Simulation summary

Compound & Symmetry & Functional & Largest atomic moment [μB] & Magnetisation [T] & Size of the spin polarisation at Fermi level [%] & Lead of parallel spins over the best other order [meV per magnetic atom] \\
\hline
LuMnNi3Rh & R3m & r²SCAN & 4.17 & 0.85 & 40 & 18 \\